{"compound": "copper iron oxide CuFeO2", "space_group": "C2/m", "method": "DFT-PBEsol", "average Fe-site bond length (4 nearest neighbors) [Å]": 1.981}